First-principles data

melt-quenched amorphous Ge8As27Te58.5S6.5 (at.%) | HSE06 (remark: a learned potential made the glass) | computed energy gap excluding band tails 1.40 eV
melt-quenched amorphous Sb27Te33Se40 (at.%) | r2SCAN+rVV10 (remark: a learned potential made the glass) | gravimetric density 5.482 g/cc | tensile modulus 21.3 GPa | bond length (mean) 2.730 Å | formation energy per atom -0.0674 eV/atom
amorphous Hf88Zr7Si5 oxide | r2SCAN (remark: a learned potential made the glass) | DC dielectric constant 18.4
melt-quenched amorphous Sb41Te59 (at.%) | r2SCAN with HSE06's shift (remark: a learned potential made the glass) | RI at 1550 nm 5.085